At the r²SCAN level, Cs3GaWO6 (P2/m) shows a density of 5.11 g/cm³, an energy above competing phases of 32 meV/atom and a cohesive energy of 4.92 eV/atom.

According to r2SCAN+rVV10, Mn3As2 (No. 224) has a density of 5.25 g/cm³, an energy above competing phases of 103 meV/atom and a cohesive energy of 3.61 eV/atom.

According to r2SCAN+D4, tellurium dichloride (No. 5) has a density of 3.51 g/cm³ and an energy above competing phases of 210 meV/atom.

According to r²SCAN, TlSbSe2 (No. 227) has a density of 7.05 g/cm³, an energy above competing phases of 33 meV/atom, a cohesive energy of 2.79 eV/atom and a states at Fermi level of 0.02 per eV per atom.

At the GGA-PBE level, RuCu2Ga3 (Cmmm) shows a density of 7.44 g/cm³, an energy above competing phases of 75 meV/atom, a cohesive energy of 3.79 eV/atom and a states at Fermi level of 0.37 per eV per atom.

At the r²SCAN level, L1₀-ordered AgAu shows a density of 14.58 g/cm³, an energy above competing phases of -6 meV/atom, a cohesive energy of 3.22 eV/atom and a states at Fermi level of 0.26 per eV per atom.

At the r²SCAN level, Li5MgSi2 (No. 115) shows a density of 1.56 g/cm³, a cohesive energy of 2.62 eV/atom and a states at Fermi level of 0.256 per eV per atom.

According to r²SCAN, NaSbTeO6 (No. 34) has a density of 5.37 g/cm³, an energy above competing phases of 73 meV/atom and a cohesive energy of 3.94 eV/atom.

At the r²SCAN level, SrHg3Bi (P1) shows a density of 10.01 g/cm³, a cohesive energy of 1.48 eV/atom and a states at Fermi level of 0.20 per eV per atom.

At the r2SCAN+rVV10 level, CuI3 (No. 8) shows a density of 5.48 g/cm³ and a cohesive energy of 2.18 eV/atom.

According to GGA-PBEsol, Mg2AuAl3 (P63/mmc) has a density of 5.10 g/cm³ and a states at Fermi level of 0.27 per eV per atom.

According to r²SCAN, Li3PO2S2 (No. 29) has a density of 2.20 g/cm³, an energy above competing phases of 16 meV/atom and a cohesive energy of 4.28 eV/atom.